We ran r2SCAN+U+rVV10 on Cs2WCl2F4 (space group C2/m) and found that its computed minimum vertical gap between the valence and conduction bands is 2.70 eV and its computed E$_g$ (with SOC) is 2.67 eV.